Relaxed structures from a DFT study of these cases:
- Cu on Si's site with added H near the interface of SiO2 on Si(001)
- Cu on Si's site near the interface of SiO2 on Si(001)

They can include metastable forms and reference structures, such as a clean host or a free molecule. Learned potentials proposed many of the starting structures, and made any amorphous part.

A periodic cell (CuH7O86Si165), relaxed in r2SCAN:
259
Lattice="12.1738 0 0 0 12.1738 0 -0.3008 0.1299 29.8115" pbc="T T T"
O 0.974 8.325 0.001
O 5.978 6.072 0.1
Si 9.363 11.248 0.11
O 3.817 1.389 0.209
Si 2.468 8.95 0.404
Si 2.266 0.923 0.537
O 10.42 10.087 0.481
Si 4.49 5.554 0.638
Si 11.735 7.676 0.635
Si 7.118 10.564 0.628
Si 5.296 1.921 0.696
Si 11.913 3.91 0.733
Si 7.467 6.617 0.671
Si 9.564 3.284 0.892
O 9.88 0.306 1.007
Si 2.326 10.982 1.681
Si 3.523 7.34 1.826
Si 6.116 0.078 1.923
Si 1.119 2.432 1.947
Si 7.208 8.588 1.934
Si 10.91 9.429 1.926
Si 8.416 4.964 2.036
Si 12.105 5.867 1.988
Si 4.826 3.736 2.069
Si 9.663 1.394 2.216
Si 4.175 11.559 3.147
Si 5.33 8.007 3.245
Si 0.517 10.415 3.165
Si 2.922 3.14 3.314
Si 1.768 6.639 3.263
Si 9.042 9.093 3.336
Si 7.806 0.687 3.434
Si 11.584 1.78 3.447
Si 6.646 4.282 3.414
Si 10.248 5.553 3.39
Si 1.124 8.547 4.547
Si 3.546 1.22 4.562
Si 5.993 6.175 4.649
Si 4.751 9.803 4.632
Si 10.875 3.674 4.695
Si 2.364 4.914 4.726
Si 8.439 10.963 4.676
Si 12.122 12.107 4.722
Si 7.205 2.477 4.793
Si 9.649 7.341 4.766
Si 1.777 0.608 6.013
Si 5.331 1.828 6.026
Si 4.201 5.522 6.045
Si 11.519 7.971 6.024
Si 2.93 9.153 5.978
Si 6.589 10.37 6.019
Si 9.066 3.067 6.085
Si 0.517 4.303 6.05
Si 7.798 6.733 6.07
Si 10.257 11.561 6.052
Si 9.669 1.229 7.416
Si 1.136 2.447 7.367
Si 4.775 3.666 7.388
Si 8.429 4.896 7.42
Si 12.095 6.134 7.396
Si 3.563 7.347 7.384
Si 7.193 8.559 7.417
Si 10.87 9.759 7.42
Si 2.353 10.968 7.378
Si 5.976 12.19 7.395
Si 7.816 0.636 8.749
Si 2.951 3.056 8.736
Si 0.521 10.409 8.749
Si 11.496 1.867 8.762
Si 6.601 4.261 8.765
Si 10.265 5.524 8.763
Si 1.747 6.719 8.752
Si 5.38 7.929 8.784
Si 9.029 9.15 8.776
Si 4.158 11.558 8.763
Si -0.081 0.057 10.13
Si 3.549 1.232 10.107
Si 7.239 2.459 10.134
Si 10.917 3.714 10.133
Si 2.375 4.875 10.098
Si 5.988 6.077 10.142
Si 9.612 7.311 10.139
Si 1.105 8.562 10.07
Si 4.746 9.742 10.14
Si 8.412 10.991 10.118
Si 11.461 7.948 11.44
Si 1.735 0.65 11.514
Si 5.391 1.831 11.453
Si 9.081 3.12 11.485
Si 0.591 4.327 11.514
Si 4.166 5.462 11.516
Si 7.805 6.676 11.537
Si 2.904 9.076 11.475
Si 6.575 10.371 11.477
Si 10.239 11.636 11.463
Si 9.682 1.309 12.838
Si 0.141 6.25 12.805
Si 7.076 8.511 12.819
Si 10.777 9.766 12.763
Si 2.28 10.915 12.793
Si 5.968 12.203 12.836
Si 1.21 2.502 12.918
Si 4.829 3.622 12.859
Si 8.526 4.892 12.95
Si 3.332 7.2 12.856
Si 8.92 9.185 14.114
Si 0.423 10.302 14.129
Si 4.111 11.498 14.136
Si 7.813 0.743 14.152
Si 11.509 1.912 14.233
Si 10.507 5.611 14.217
Si 5.209 7.895 14.195
Si 3.089 2.992 14.329
Si 6.618 4.227 14.288
Cu 1.72 6.668 14.461
Si 8.329 11.057 15.424
Si -0.139 12.144 15.45
Si 5.959 6.132 15.517
Si 9.726 7.453 15.466
Si 3.586 1.056 15.618
Si 10.966 3.747 15.645
Si 2.631 4.887 15.627
Si 0.941 8.523 15.597
Si 4.698 9.735 15.576
Si 7.159 2.383 15.75
Si 7.94 6.592 16.654
Si 1.756 0.106 16.821
Si 6.402 10.9 16.767
Si 10.199 11.492 16.754
Si 8.908 3.559 16.88
Si 0.806 4.225 16.898
H 0.789 6.527 16.867
Si 11.191 8.611 16.949
Si 2.732 9.356 16.861
Si 5.529 1.03 16.992
O 8.315 5.07 17.139
Si 4.378 5.481 17.125
O 10.593 10.043 17.435
O 2.297 10.843 17.412
O 0.512 5.851 17.568
H 9.912 0.286 17.847
H 4.988 4.365 17.912
O 7.819 7.6 17.936
O 1.23 0.876 18.162
O 3.008 8.368 18.167
O 6.895 10.158 18.164
O 1.018 3.475 18.34
O 9.241 3.092 18.423
O 11.34 7.858 18.414
Si 4.135 7.291 18.663
Si 7.01 8.68 18.818
O 10.492 5.383 18.898
Si 11.723 6.387 18.872
O 5.502 8.119 18.969
Si 1.59 2.141 19.081
Si 4.612 1.349 19.194
O 3.203 2.204 19.247
Si 9.707 4.13 19.579
O 4.331 12.027 19.803
O 5.634 2.136 20.182
O 0.458 6.336 20.17
O 3.721 6.727 20.16
O 7.814 8.818 20.213
O 8.469 4.724 20.405
O 0.81 1.97 20.49
O 10.769 3.402 20.516
H 2.143 11.015 20.605
O 6.1 5.745 20.778
O 10.611 0.86 21.148
O 8.023 1.464 21.051
H 2.457 7.947 21.125
O 8.736 11.139 21.133
Si 3.478 11.397 21.056
Si 11.552 2.186 21.208
Si 4.735 6.365 21.395
Si 6.579 2.037 21.49
Si 7.313 4.954 21.494
Si 8.127 9.696 21.535
Si 9.123 0.438 21.648
Si 0.572 6.943 21.674
O 4.227 10.104 21.68
O 1.741 8.046 21.764
O 11.342 7.638 22.045
O 6.787 3.533 22.07
O 3.377 0.361 22.207
O 5.093 7.708 22.209
O 4.045 5.245 22.329
O 6.74 9.836 22.342
O 9.208 9.009 22.499
O 5.895 1.098 22.632
O 0.809 5.664 22.63
Si 5.251 9.269 22.598
O 11.786 2.644 22.74
O 7.802 5.855 22.75
Si 4.368 1.145 23.207
O 3.926 2.692 23.168
O 9.977 4.565 23.206
Si 10.408 8.228 23.215
O 9.03 0.553 23.263
Si 3.904 4.237 23.587
Si 11.009 3.51 23.866
Si 8.966 5.651 23.859
O 9.766 7.03 24.104
Si 1.096 5.304 24.174
O 11.3 9.15 24.209
O 4.983 9.434 24.196
O 2.478 4.502 24.287
O 11.304 0.237 24.451
Si 9.854 0.936 24.591
O 4.269 0.458 24.679
O -0.076 4.33 24.737
O 5.066 4.511 24.687
O 10.108 2.523 24.769
O 1.712 11.998 24.949
O 1.157 6.673 25.012
O 4.808 7.052 25.13
O 8.383 5.117 25.259
Si 5.439 8.506 25.45
O 7.067 8.49 25.594
Si 0.234 12.159 25.593
Si 11.188 9.379 25.821
Si 3.102 12.279 25.75
O 9.07 0.435 25.888
Si 4.955 5.622 25.863
O 9.594 9.426 26.079
O -0.231 10.75 26.284
Si 1.128 7.378 26.466
O 2.269 8.525 26.494
O 0.325 1.318 26.552
O 11.871 8.133 26.62
Si 8.08 9.261 26.609
O 2.921 1.396 26.722
Si 7.753 5.075 26.741
O 3.322 11.006 26.718
O 3.682 5.25 26.765
O 6.287 5.754 26.756
O 7.459 10.747 26.806
O 4.826 8.972 26.88
O 7.457 3.552 27.177
Si 8.281 12.09 27.178
Si 3.33 9.482 27.251
Si 1.566 1.926 27.449
O 1.755 3.548 27.607
O 1.388 6.206 27.575
O 7.273 1.034 27.746
Si 2.48 5.006 27.807
O 8.742 5.87 27.754
O 8.181 8.467 28.011
Si 7.286 2.514 28.396
O 9.325 11.722 28.356
Si 8.744 7.149 28.787
O 3.02 9.386 28.839
O 1.277 1.208 28.875
H -0.159 4.282 29.136
O 5.893 2.607 29.235
H 6.032 10.477 29.196
O 8.563 2.796 29.341
O 3.159 5.159 29.273
O 10.274 7.42 29.32

A periodic cell (CuH7O86Si165, charge -1, net moment 1 μB), relaxed in r2SCAN:
259
Lattice="12.1738 0 0 0 12.1738 0 -0.3008 0.1299 29.8115" pbc="T T T"
O 0.972 8.324 -0.001
O 5.978 6.07 0.098
Si 9.361 11.248 0.114
O 3.817 1.389 0.205
Si 2.467 8.95 0.407
Si 2.267 0.922 0.541
O 10.423 10.092 0.484
Si 4.489 5.553 0.64
Si 11.734 7.677 0.639
Si 7.117 10.564 0.634
Si 5.295 1.92 0.699
Si 11.913 3.909 0.737
Si 7.465 6.617 0.675
Si 9.565 3.286 0.897
O 9.874 0.314 1.001
Si 2.326 10.981 1.684
Si 3.522 7.339 1.828
Si 6.116 0.078 1.929
Si 7.207 8.586 1.938
Si 10.912 9.431 1.93
Si 1.12 2.431 1.951
Si 8.416 4.965 2.039
Si 12.105 5.868 1.99
Si 4.825 3.735 2.071
Si 9.663 1.394 2.22
Si 5.329 8.006 3.25
Si 0.518 10.414 3.171
Si 4.175 11.559 3.153
Si 2.922 3.138 3.32
Si 1.768 6.639 3.267
Si 9.043 9.09 3.338
Si 7.807 0.686 3.439
Si 6.645 4.282 3.417
Si 10.249 5.553 3.395
Si 11.583 1.778 3.451
Si 3.545 1.218 4.57
Si 1.125 8.546 4.554
Si 4.75 9.802 4.638
Si 10.876 3.673 4.7
Si 2.364 4.913 4.731
Si 5.992 6.174 4.654
Si 8.44 10.959 4.679
Si 12.124 12.107 4.729
Si 7.204 2.478 4.797
Si 9.65 7.34 4.771
Si 1.778 0.606 6.026
Si 5.331 1.831 6.032
Si 11.52 7.968 6.032
Si 2.929 9.151 5.986
Si 6.59 10.367 6.022
Si 9.064 3.067 6.089
Si 0.518 4.303 6.057
Si 4.2 5.523 6.053
Si 7.798 6.732 6.074
Si 10.259 11.553 6.057
Si 9.668 1.224 7.413
Si 1.138 2.449 7.379
Si 4.771 3.668 7.398
Si 8.427 4.896 7.427
Si 12.096 6.131 7.406
Si 3.561 7.346 7.395
Si 7.194 8.558 7.423
Si 10.874 9.754 7.431
Si 2.353 10.964 7.391
Si 5.978 12.191 7.396
Si 7.818 0.634 8.751
Si 11.49 1.859 8.762
Si 2.947 3.07 8.755
Si 6.597 4.267 8.774
Si 10.264 5.52 8.768
Si 1.746 6.718 8.767
Si 5.381 7.931 8.789
Si 9.033 9.142 8.782
Si 0.526 10.392 8.769
Si 4.163 11.561 8.767
Si -0.079 0.052 10.133
Si 3.548 1.234 10.11
Si 7.233 2.456 10.134
Si 10.909 3.699 10.131
Si 2.367 4.885 10.131
Si 1.112 8.549 10.105
Si 4.753 9.748 10.144
Si 8.422 10.989 10.119
Si 5.974 6.08 10.155
Si 9.623 7.307 10.15
Si 1.736 0.648 11.517
Si 5.384 1.837 11.457
Si 9.068 3.115 11.486
Si 0.56 4.32 11.518
Si 4.152 5.505 11.547
Si 7.804 6.675 11.53
Si 11.47 7.907 11.468
Si 2.933 9.073 11.488
Si 6.589 10.374 11.476
Si 10.249 11.624 11.47
Si 9.681 1.303 12.836
Si 7.125 8.524 12.82
Si 10.81 9.755 12.768
Si 2.297 10.916 12.789
Si 5.974 12.205 12.834
Si 1.196 2.498 12.912
Si 4.802 3.632 12.854
Si 0.107 6.194 12.86
Si 3.357 7.247 12.93
Si 8.481 4.881 12.952
Si 8.956 9.19 14.114
Si 0.456 10.294 14.131
Si 4.123 11.498 14.137
Si 7.814 0.745 14.153
Si 11.503 1.904 14.233
Si 10.445 5.578 14.188
Si 5.267 7.925 14.17
Si 3.071 2.992 14.321
Si 6.583 4.228 14.281
Cu 1.71 6.663 14.451
Si 8.34 11.06 15.424
Si -0.125 12.136 15.439
Si 5.961 6.15 15.509
Si 9.731 7.439 15.461
Si 3.589 1.064 15.605
Si 10.955 3.743 15.636
Si 2.599 4.885 15.608
Si 0.984 8.522 15.603
Si 4.714 9.735 15.576
Si 7.151 2.393 15.742
Si 7.942 6.591 16.645
Si 10.217 11.484 16.746
Si 1.768 0.117 16.812
H 0.783 6.514 16.826
Si 6.409 10.902 16.763
Si 8.905 3.558 16.872
Si 0.802 4.21 16.885
Si 11.213 8.601 16.924
Si 2.74 9.379 16.863
Si 5.531 1.035 16.982
O 8.321 5.071 17.144
Si 4.357 5.499 17.096
O 10.597 10.028 17.42
O 2.337 10.874 17.425
O 0.509 5.846 17.548
H 9.942 0.274 17.847
H 4.985 4.402 17.899
O 7.82 7.596 17.936
O 1.226 0.888 18.15
O 3.02 8.402 18.185
O 6.896 10.158 18.167
O 9.232 3.09 18.423
O 0.996 3.486 18.355
O 11.347 7.856 18.403
Si 4.133 7.301 18.646
Si 11.729 6.382 18.846
Si 7.012 8.677 18.81
O 10.496 5.38 18.896
O 5.507 8.113 18.98
Si 1.581 2.15 19.073
Si 4.61 1.36 19.179
O 3.195 2.208 19.251
Si 9.704 4.131 19.569
O 4.341 12.039 19.807
O 5.627 2.148 20.179
O 0.456 6.33 20.157
O 3.719 6.729 20.15
O 7.815 8.816 20.211
O 8.472 4.73 20.405
O 0.804 1.965 20.487
O 10.753 3.398 20.52
H 2.15 11.014 20.593
O 6.099 5.746 20.779
Si 3.482 11.401 21.045
O 8.015 1.461 21.05
H 2.449 7.937 21.091
O 8.733 11.138 21.14
O 10.607 0.857 21.152
Si 11.547 2.185 21.201
Si 4.73 6.369 21.381
Si 6.572 2.042 21.482
Si 7.313 4.956 21.489
Si 8.126 9.691 21.529
Si 9.118 0.439 21.647
Si 0.573 6.939 21.654
O 1.748 8.036 21.748
O 4.231 10.111 21.679
O 11.348 7.639 22.041
O 6.789 3.535 22.069
O 3.37 0.358 22.206
O 5.087 7.707 22.207
O 4.043 5.246 22.32
O 6.743 9.829 22.346
O 9.209 9.006 22.497
O 5.888 1.103 22.628
O 0.806 5.664 22.622
Si 5.251 9.267 22.592
O 11.784 2.641 22.737
O 7.8 5.854 22.751
Si 4.362 1.146 23.2
O 3.918 2.694 23.167
O 9.974 4.562 23.205
Si 10.411 8.225 23.207
O 9.025 0.558 23.264
Si 3.902 4.24 23.577
Si 11.01 3.508 23.86
Si 8.965 5.65 23.855
O 9.77 7.026 24.1
Si 1.095 5.307 24.165
O 11.299 9.148 24.207
O 4.982 9.433 24.192
O 2.478 4.51 24.283
O 11.301 0.236 24.451
Si 9.852 0.938 24.59
O 4.265 0.461 24.675
O -0.076 4.331 24.73
O 5.064 4.513 24.679
O 10.112 2.523 24.771
O 1.708 11.998 24.947
O 1.153 6.676 25.006
O 4.804 7.052 25.13
O 8.386 5.118 25.259
Si 5.436 8.507 25.447
O 7.064 8.49 25.595
Si 0.231 12.158 25.592
Si 3.1 12.279 25.745
Si 11.185 9.376 25.817
O 9.071 0.437 25.89
Si 4.953 5.62 25.858
O 9.592 9.424 26.077
O -0.233 10.747 26.282
Si 1.127 7.376 26.462
O 2.267 8.525 26.49
O 0.324 1.315 26.554
O 11.869 8.132 26.617
Si 8.077 9.261 26.609
O 2.918 1.395 26.719
Si 7.753 5.076 26.74
O 6.286 5.752 26.75
O 3.318 11.005 26.713
O 3.683 5.243 26.762
O 7.459 10.748 26.802
O 4.823 8.974 26.876
O 7.457 3.554 27.178
Si 8.282 12.091 27.179
Si 3.327 9.482 27.25
Si 1.566 1.923 27.452
O 1.755 3.546 27.606
O 1.389 6.203 27.568
O 7.276 1.036 27.746
Si 2.481 5.004 27.806
O 8.739 5.875 27.753
O 8.178 8.468 28.01
Si 7.287 2.515 28.4
O 9.323 11.718 28.356
Si 8.742 7.151 28.792
O 3.016 9.386 28.836
O 1.279 1.205 28.875
H -0.162 4.28 29.138
O 5.893 2.605 29.235
H 6.035 10.478 29.197
O 8.564 2.8 29.341
O 3.159 5.16 29.269
O 10.272 7.424 29.319

A periodic cell (CuH7O86Si165), relaxed in HSE06:
259
Lattice="12.1738 0 0 0 12.1738 0 -0.3008 0.1299 29.8115" pbc="T T T"
O 0.971 8.33 0.034
O 5.982 6.083 0.13
Si 9.371 11.262 0.13
O 3.821 1.38 0.248
Si 2.465 8.954 0.418
O 10.431 10.112 0.511
Si 2.27 0.925 0.564
Si 4.493 5.561 0.649
Si 5.301 1.918 0.716
Si 7.468 6.625 0.694
Si 11.729 7.684 0.655
Si 7.13 10.571 0.651
Si 11.91 3.915 0.763
Si 9.565 3.297 0.924
O 9.872 0.327 1.021
Si 2.327 10.983 1.699
Si 3.523 7.345 1.837
Si 6.12 0.078 1.943
Si 10.913 9.438 1.945
Si 1.121 2.437 1.968
Si 12.104 5.876 2.007
Si 7.21 8.595 1.953
Si 4.829 3.741 2.076
Si 8.418 4.977 2.06
Si 9.662 1.403 2.236
Si 0.522 10.417 3.18
Si 4.177 11.562 3.156
Si 2.926 3.148 3.322
Si 1.771 6.646 3.273
Si 5.329 8.014 3.254
Si 9.043 9.097 3.35
Si 7.807 0.691 3.448
Si 6.645 4.287 3.424
Si 10.251 5.562 3.406
Si 11.587 1.783 3.459
Si 3.55 1.226 4.562
Si 1.129 8.552 4.555
Si 4.75 9.809 4.638
Si 10.878 3.679 4.699
Si 2.368 4.92 4.732
Si 5.994 6.182 4.651
Si 8.439 10.966 4.682
Si 12.124 12.11 4.73
Si 7.207 2.483 4.798
Si 9.652 7.349 4.777
Si 1.782 0.615 6.009
Si 5.333 1.835 6.023
Si 0.52 4.308 6.048
Si 4.205 5.53 6.046
Si 11.524 7.979 6.028
Si 2.932 9.159 5.981
Si 6.587 10.377 6.018
Si 9.067 3.073 6.083
Si 7.798 6.739 6.069
Si 10.257 11.566 6.052
Si 9.668 1.234 7.409
Si 1.139 2.452 7.358
Si 4.78 3.673 7.381
Si 8.43 4.901 7.414
Si 12.098 6.138 7.389
Si 3.567 7.353 7.381
Si 7.19 8.567 7.408
Si 10.871 9.768 7.416
Si 2.359 10.978 7.372
Si 5.98 12.201 7.389
Si 7.817 0.648 8.742
Si 11.497 1.868 8.745
Si 2.956 3.06 8.721
Si 10.268 5.527 8.748
Si 1.75 6.723 8.742
Si 0.524 10.425 8.735
Si 6.605 4.265 8.757
Si 5.383 7.934 8.775
Si 9.024 9.162 8.758
Si 4.164 11.574 8.752
Si 1.105 8.573 10.042
Si -0.077 0.068 10.121
Si 3.554 1.243 10.096
Si 7.241 2.469 10.129
Si 10.912 3.708 10.108
Si 2.376 4.874 10.079
Si 5.993 6.083 10.129
Si 9.6 7.318 10.104
Si 4.764 9.758 10.117
Si 8.416 11.001 10.102
Si 5.39 1.845 11.444
Si 11.445 7.969 11.384
Si 2.907 9.113 11.427
Si 10.24 11.65 11.445
Si 1.739 0.672 11.499
Si 9.087 3.124 11.474
Si 0.591 4.3 11.477
Si 4.171 5.447 11.491
Si 7.813 6.677 11.517
Si 6.586 10.383 11.463
Si 0.103 6.239 12.696
Si 10.766 9.768 12.73
Si 9.689 1.316 12.828
Si 3.398 7.247 12.772
Si 7.103 8.518 12.792
Si 2.299 10.936 12.762
Si 5.977 12.215 12.816
Si 1.215 2.508 12.922
Si 4.827 3.626 12.863
Si 8.538 4.902 12.933
Si 7.813 0.76 14.135
Si 8.933 9.191 14.101
Si 0.422 10.335 14.061
Si 4.121 11.516 14.111
Si 11.508 1.919 14.229
Si 10.521 5.609 14.192
Si 5.241 7.897 14.158
Si 3.087 3.015 14.345
Si 6.629 4.23 14.272
Cu 1.794 6.546 14.284
H 0.683 7.248 15.334
Si 9.751 7.461 15.445
Si 8.335 11.072 15.394
Si -0.135 12.138 15.442
Si 5.971 6.138 15.489
Si 4.738 9.744 15.519
Si 3.595 1.059 15.602
Si 10.996 3.766 15.633
Si 7.169 2.39 15.742
Si 2.643 4.9 15.671
Si 0.872 8.723 15.712
Si 7.953 6.607 16.611
Si 6.414 10.91 16.74
Si 10.187 11.5 16.742
Si 1.778 0.087 16.799
Si 2.828 9.332 16.835
Si 8.928 3.582 16.853
Si 5.532 1.028 16.982
Si 0.767 4.367 16.957
Si 11.115 8.614 17.037
O 8.311 5.084 17.081
Si 4.417 5.475 17.113
O 2.323 10.806 17.335
O 10.508 10.057 17.462
O 0.396 5.818 17.612
H 9.913 0.331 17.801
H 5.043 4.354 17.875
O 7.837 7.631 17.876
O 3.089 8.358 18.13
O 6.876 10.154 18.132
O 1.266 0.799 18.168
O 1.047 3.395 18.248
O 9.243 3.126 18.394
O 11.278 7.867 18.469
Si 4.183 7.266 18.659
Si 7.034 8.684 18.792
Si 11.698 6.36 18.853
Si 1.592 2.106 19.046
O 10.372 5.469 18.997
O 5.548 8.087 18.975
Si 4.605 1.318 19.201
O 3.205 2.176 19.235
Si 9.678 4.142 19.587
O 4.31 12.004 19.813
O 3.737 6.718 20.146
O 5.637 2.091 20.182
O 0.412 6.337 20.181
O 7.853 8.838 20.171
O 0.793 1.952 20.448
O 8.411 4.617 20.44
O 10.765 3.389 20.474
H 2.13 10.99 20.628
O 6.092 5.73 20.806
O 10.597 0.861 21.146
O 8.007 1.456 21.095
H 2.43 7.934 21.091
O 8.728 11.142 21.137
Si 3.464 11.383 21.076
Si 11.544 2.184 21.177
Si 4.722 6.352 21.399
Si 6.553 2.011 21.51
Si 7.279 4.909 21.526
Si 8.132 9.691 21.515
Si 9.121 0.433 21.663
Si 0.551 6.952 21.661
O 1.726 8.051 21.733
O 4.22 10.101 21.706
O 6.718 3.504 22.101
O 11.341 7.657 22.072
O 3.355 0.35 22.221
O 5.062 7.692 22.22
O 4.025 5.227 22.318
O 6.734 9.797 22.302
O 9.202 9.012 22.492
O 5.864 1.071 22.644
O 0.808 5.688 22.636
Si 5.249 9.25 22.599
O 11.781 2.65 22.706
O 7.783 5.803 22.777
Si 4.343 1.133 23.223
O 3.908 2.681 23.188
O 9.984 4.57 23.211
Si 10.391 8.232 23.223
O 9.045 0.526 23.279
Si 3.892 4.23 23.583
Si 11.017 3.506 23.845
Si 8.963 5.638 23.869
O 9.733 7.033 24.096
Si 1.094 5.309 24.168
O 11.266 9.152 24.233
O 5.012 9.421 24.2
O 2.474 4.51 24.285
O 11.309 0.238 24.482
Si 9.861 0.934 24.601
O 4.249 0.454 24.697
O 10.117 2.52 24.748
O -0.068 4.318 24.718
O 5.056 4.519 24.675
O 1.153 6.663 25.028
O 1.704 11.995 24.98
O 4.812 7.054 25.162
O 8.411 5.108 25.282
Si 5.443 8.508 25.469
O 7.065 8.5 25.636
Si 0.23 12.152 25.625
Si 11.182 9.371 25.842
Si 3.092 12.277 25.774
O 9.074 0.454 25.905
Si 4.955 5.612 25.864
O 9.596 9.415 26.127
O -0.238 10.741 26.305
Si 1.131 7.369 26.475
O 2.268 8.518 26.512
O 0.327 1.304 26.592
O 11.878 8.127 26.63
Si 8.08 9.268 26.645
O 2.918 1.391 26.748
O 6.292 5.732 26.748
O 3.309 11.006 26.741
Si 7.763 5.073 26.753
O 3.693 5.224 26.774
O 7.474 10.759 26.832
O 4.817 8.985 26.888
O 7.472 3.556 27.206
Si 8.296 12.102 27.196
Si 3.322 9.481 27.265
Si 1.568 1.923 27.476
O 1.76 3.543 27.634
O 1.402 6.199 27.581
O 7.293 1.043 27.773
Si 2.491 5 27.816
O 8.731 5.885 27.772
O 8.17 8.477 28.048
Si 7.295 2.52 28.423
O 9.333 11.732 28.378
Si 8.74 7.155 28.807
O 1.285 1.215 28.905
O 3.012 9.386 28.854
H -0.168 4.281 29.165
H 6.041 10.483 29.222
O 5.901 2.596 29.258
O 3.172 5.17 29.278
O 10.265 7.425 29.348
O 8.558 2.818 29.376
